Computed values

LiSi$_{2}$N$_{3}$ (Cmc2$_{1}$, #36) | HSE06 | phonon thermal conductivity in the direction of highest conductivity at 300 K from HSE06 Boltzmann transport calculations: 68.90 W m⁻¹ K⁻¹